Al3PAs2 (Imm2) (on the lattice of Ga3PAs2) was studied in PBEsol, where its min. optical phonon freq. at Γ (imag. as negative) equals 89.99 cm⁻¹.
RbLiTa2O6 (Pmm2) was studied in optB88-vdW, where its average volume per atom equals 12.8 Å³ per atom.
Within PBEsol, a nanosheet of AlBCO (remark: doubtful) is found to have an E_vac − E_CBM of 3.24 eV.
Within PET-OMat-S (machine-learned potential), Sc5AlN6 (C2/m) (-1.5% biaxial strain in the (001) plane) is found to have an E_strained − E_unstrained of 6.777 meV per atom and a direction-averaged in-plane stress σip (positive for tension) of -6.733 GPa.
Within r2SCAN+rVV10, Sr2BiTaO6 (Pmm2) (on the lattice of Ca2BiTaO6) (remark: doubtful) is found to have an orientationally averaged effective hole mass (harmonic average) of 1.131 m₀.
Within PBEsol, InGa6P2Sb5 (R3m) (on the lattice of InGa6As2Sb5) is found to have a mean distance to the closest neighbouring atom of 2.568 Å and a P-site bond length averaged over the 4 nearest neighbours of 2.512 Å.
A nanosheet of MoReS2Te2 was studied in PBEsol, where its density of states within about 0.2 eV of the Fermi energy equals 0.484 states/eV per atom.
Within PBE, ordered Cs0.5Rb0.5LuSe2 (P-1) (P-1 order) (remark: doubtful) is found to have an average electron effective mass of 0.48 m₀.
Within PBE, Ag3CuCo2Sn2 (Amm2) (remark: doubtful: it includes the strain energy of another functional's geometry) is found to have a formation energy of 0.21 eV atom⁻¹.
Al2Mo (P-3m1) was studied in SevenNet-l3i5 (machine-learned potential) (remark: without LO-TO splitting), where its maximum zone-center phonon frequency (no LO-TO splitting) equals 334 cm⁻¹.
Within WC, SrMn2As2 (P-3m1) (remark: not the ground state) is found to have a magnetic moment per atom of 0.94 μ_B/atom.
HfSnGe2O8 (Cmm2) was studied in LAK, where its average volume per atom equals 11.0 Å³ per atom.
Within MACE-MPA-0 (machine-learned potential), Sr2NbSnO6 (P4/mmm) is found to have an average volume per atom of 13.9 Å³ per atom.
Sn4ZrGe5 (R3m) was studied in MACE-MPA-0 (machine-learned potential), where its G_VRH equals 8.65 GPa, its VRH-averaged elastic modulus E equals 24.50 GPa, its elastic modulus C11 equals 64.92 GPa, its elastic modulus C12 equals 36.65 GPa, its elastic modulus C13 equals 37.98 GPa and its elastic modulus C33 equals 85.86 GPa.
Within SevenNet-l3i5 (machine-learned potential), IrCo2Si6 (P-3m1) is found to have an elastic modulus C44 of 29.50 GPa, a νH of 0.443, a longitudinal sound velocity vl (polycrystalline) of 5.423 km s⁻¹, a polycrystalline shear wave velocity of 1.733 km s⁻¹ and a θD^el of 245.9 K.
K3NiSi2O7 (P6_3/mmc) was studied in r2SCAN, where its magnetic moment per atom equals 0.23 μ_B/atom.
Within SevenNet-l3i5 (machine-learned potential), HfNb3N4 (Pm-3m) is found to have an average volume per atom of 11.2 Å³ per atom.
Within WC, Ba2AuGaO4 (P4/mmm) is found to have a density of states within about 0.2 eV of the Fermi energy of 0.148 states/eV per atom.
ordered In0.4Ga0.6P0.2As0.8 (R3m) was studied in HSE06, where its theoretical energy gap equals 0.83 eV.
ordered Ge1.5Si1.5N4 (Imm2) was studied in PBE, where its theoretical direct gap Eg,dir equals 2.103 eV.
Within MACE-MPA-0 (machine-learned potential), a nanosheet of MoSeTe (+1.2% biaxial strain in its plane) is found to have an E_strained − E_unstrained of 3.263 meV per atom and an average in-plane stress (tensile positive) of 1.242 N/m.
Within PBE, a nanosheet of As2STe2 (on the lattice of Sb2STe2) is found to have a mean distance to the closest neighbouring atom of 2.816 Å, a thickness between the outermost atoms of 6.327 Å and a mean first-shell distance ⟨R⟩ for the As site of 2.852 Å.
Within PBE+D3(BJ), HfReS2Se2 (P3m1) (+3% biaxial strain in the (0001) plane, other dimensions held) is found to have a density of states within about 0.2 eV of the Fermi energy of 0.501 states/eV per atom, an E_strained − E_unstrained of 23.46 meV per atom and a direction-averaged in-plane stress σip (positive for tension) of 5.983 GPa.
Within PBE0@PBE, BaPbHf2O6 (Amm2) is found to have a theoretical direct gap Eg,dir of 5.853 eV.
Within MS2, ordered AlAs0.75Sb0.25 (Cm) (+4.5% biaxial strain in the (010) plane) is found to have a theoretical direct gap Eg,dir of 0.958 eV.
Within PBEsol, In5P2As3 (R3m) (+0.75% biaxial strain in the (11-20) plane) is found to have a strain along the (11-20) plane normal of -0.542 %.
Ge3Si2C3 (Amm2) was studied in MS2, where its theoretical energy gap equals 0.00 eV.
Within HSEsol, a sheet of HfZrSeS3O2 (+1% biaxial strain in its plane) is found to have a theoretical energy gap of 2.39 eV.
magnesium cobaltite (Pmmn) was studied in r2SCAN, where its average volume per atom equals 9.5 Å³ per atom.
Within PBE, LiAgBrI (R3m) (remark: doubtful) is found to have an orientationally averaged effective hole mass (harmonic average) of 0.885 m₀.
Within LDA, ScBN2 (P-6m2) is found to have a formation energy of -0.45 eV atom⁻¹.
Within Stillinger-Weber (force field), Zn3SeTe2 (I-4m2) (remark: without LO-TO splitting) is found to have a maximum zone-center phonon frequency (no LO-TO splitting) of 308 cm⁻¹.